First-principles data

With harmonic transition-state theory on optB88-vdW//rev-vdW-DF2, we obtain for the (hexafluoroacetylacetonato)(1,5-cyclooctadiene) Cu H-loss step Cu(hfac)(cod)* → Cu(cyclo[CH$_{2}$CH$_{2}$CHCHCH$_{2}$CHCHCH])(hfac)* + H* on Al-terminated θ-CuAl$_{2}$(001) precovered with 3.8 CH$_{3}$ per nm² (1.83 nm² cell, cod: 1,5-cyclooctadiene, hfac: hexafluoroacetylacetonate) (remark: the same calculation in rev-vdW-DF2 missed its lab check on clean surfaces' barriers; the surface itself rearranges; the search may have missed a lower arrangement of the layer; may be too fast, as any rise to the separated fragments isn't counted) a log10 γ (reaction probability per gas-phase collision with the surface, no blocking by the layer, 300 °C) of 0.0. With harmonic transition-state theory on optB88-vdW//rev-vdW-DF2, we obtain for breakdown of (CH3)2NNH2* into N(CH3)2* and NH2* on an Ru(0001) surface carrying a preadsorbed Cl layer of 5.9 atoms per nm² (1.02 nm² surface supercell) (remark: the same calculation in rev-vdW-DF2 missed its lab check on clean surfaces' barriers; any barrier to entering the layer is left out; may be too fast, as any rise to the separated fragments isn't counted) a log10 γ (reaction probability per gas-phase collision with the surface, no blocking by the layer, 300 °C) of 0.0. Calculations on the reaction Al(C2H5)3* → Al(C2H5)2* + C2H5* on Al/Ir-terminated IrAl(110) precovered with 3.9 C2H5 per nm² (1.02 nm² cell) with harmonic transition-state theory on optB88-vdW//rev-vdW-DF2 (remark: the same calculation in rev-vdW-DF2 missed its lab check on clean surfaces' barriers; may be too fast, as any rise to the separated fragments isn't counted) yield a log10 γ (reaction probability per gas-phase collision with the surface, no blocking by the layer, 300 °C) of -0.2. Calculations on the reaction MoO2(acac)2* → MoO2(acac)* + acac* on Mo(110) precovered with 24.0 B per nm² (1.75 nm² cell, acac: acetylacetonate) with harmonic transition-state theory on RPBE//rev-vdW-DF2 (remark: the search may have missed a lower arrangement of the layer; the saddle is mainly another motion than the bond's breaking; may be too fast, as any rise to the separated fragments isn't counted) yield a log10 of the reaction probability per incident gas molecule at 300 °C of -9.7. With harmonic transition-state theory on optB88-vdW//rev-vdW-DF2, we obtain for WCl$_{5}$* dissociation into WCl$_{4}$* and Cl* on the Si-terminated (112) surface of tetragonal WSi$_{2}$ with 7.2 preadsorbed H atoms per nm² (1.24 nm² cell) (remark: the same calculation in rev-vdW-DF2 missed its lab check on clean surfaces' barriers; the surface itself rearranges; the layer rearranges into a higher form than its reference, and a lower one may exist; may be too fast, as any rise to the separated fragments isn't counted) a log10 γ (reaction probability per gas-phase collision with the surface, no blocking by the layer, 300 °C) of 0.0. Calculations on the reaction Al(CH3)2Cl* → Al(CH3)Cl* + CH3* on Al-terminated Al3Ti(110) precovered with 15.0 F per nm² (1.4 nm² cell) with harmonic transition-state theory on RPBE//rev-vdW-DF2 (remark: the layer has a lower arrangement that the search missed; the barrier may be too high, as the path starts above the reactants' lowest state; the surface itself rearranges; the layer rearranges into a higher form than its reference, and a lower one may exist; may include a further rebuilding of the surface; may be too fast, as any rise to the separated fragments isn't counted) yield a log10 γ (reaction probability per gas-phase collision with the surface, no blocking by the layer, 300 °C) of -17.1. With harmonic transition-state theory on RPBE//rev-vdW-DF2, we obtain for the reaction Rh(C2H4)2(Cp)* → Rh(C2H4)2* + (Cp)* on Rh(111) precovered with 1.9 (Cp) per nm² (1.57 nm² cell) (remark: any barrier to entering the layer is left out; only an estimate, as no saddle converged; may be too fast, as any rise to the separated fragments isn't counted) a log10 γ (reaction probability per gas-phase collision with the surface, no blocking by the layer, 300 °C) of -19.9. Calculations on the reaction RuCl2(CO)3* → RuCl2(CO)2* + CO* on Ru/Si-terminated CsCl-type RuSi(110) precovered with 16.5 Ru per nm² (0.97 nm² cell) with harmonic transition-state theory on r2SCAN+rVV10//rev-vdW-DF2 (remark: the same calculation in rev-vdW-DF2 missed its lab check on clean surfaces' barriers; the surface itself rearranges; the program warned about an electronic state; may be too fast, as any rise to the separated fragments isn't counted) yield a log10 of the reaction probability per incident gas molecule at 300 °C of 0.0. With harmonic transition-state theory on RPBE//rev-vdW-DF2, we obtain for the reaction Si3H8* → SiH3SiHSiH3* + H* on Si-terminated tetragonal MoSi2(112) precovered with 8.1 Cl per nm² (1.24 nm² cell) (remark: the layer has a lower arrangement that the search missed; the surface itself rearranges; the layer rearranges into a higher form than its reference, and a lower one may exist; may include a further rebuilding of the surface) a log10 γ (reaction probability per gas-phase collision with the surface, no blocking by the layer, 300 °C) of -31.7. With harmonic transition-state theory on rev-vdW-DF2, we obtain for the reaction Ni(Me-amd)2* → Ni(Me-amd)* + Me-amd* on Al/Ni-terminated NiAl(110) precovered with 12.2 Al per nm² (1.64 nm² cell, Me-amd: N,N'-dimethylacetamidinate) (remark: this method missed its lab check on clean surfaces' barriers; the barrier may be far too high, as the top wasn't joined to the reactant; no saddle, as the path falls straight to the products; may be too fast, as any rise to the separated fragments isn't counted; further bonds break past the saddle) a log10 of the reaction probability per incident gas molecule at 300 °C of 0.0. With harmonic transition-state theory on RPBE//rev-vdW-DF2, we obtain for the SiCl$_{4}$* → SiCl$_{3}$* + Cl* step on Ni-terminated δ-Ni$_{2}$Si (100) (indexed with b < a < c) bearing a precoverage of 22.9 Ni per square nanometre (1.05 nm² cell) (remark: the saddle is mainly another motion than the bond's breaking; may be too fast, as any rise to the separated fragments isn't counted; further bonds break past the saddle) a log10 of the reaction probability per incident gas molecule at 300 °C of -7.6. Calculations on Me-amd release from adsorbed SiI$_{3}$N(C(CH$_{3}$)(NCH$_{3}$))(CH$_{3}$) to give adsorbed Me-amd and adsorbed SiI$_{3}$ on Ni/Si-terminated NiSi(010) (axes b < a < c) (Me-amd: N,N'-dimethylacetamidinate) with harmonic transition-state theory on rev-vdW-DF2 (remark: this method missed its lab check on barriers; the path may rise further; only an estimate, as no saddle converged; further bonds break past the saddle) yield a log10 of the reaction probability per incident gas molecule at 300 °C of 0.0. Calculations on the dissociation of adsorbed HCHO into adsorbed CH$_{2}$ and O on PF$_{3}$-precovered Ir(111) (2.9 PF$_{3}$ per nm²) (1.03 nm² cell) with harmonic transition-state theory on rev-vdW-DF2 (remark: this method missed its lab check on clean surfaces' barriers; any barrier to entering the layer is left out) yield a log10 γ (reaction probability per gas-phase collision with the surface, no blocking by the layer, 300 °C) of -4.1. Calculations on SiH$_{4}$* → SiH$_{3}$* + H* on CoSi$_{2}$(111), Si-terminated, 3.4 acac nm⁻² precoverage (1.49 nm² cell, acac: acetylacetonate) with harmonic transition-state theory on rev-vdW-DF2 (remark: this method missed its lab check on clean surfaces' barriers; the layer has a lower arrangement that the search missed; the surface itself rearranges; counts from the reactant's rearranged layer; the top may be too high, as its layer is in a higher form than the reactant's) yield a log10 γ (reaction probability per gas-phase collision with the surface, no blocking by the layer, 300 °C) of -14.3.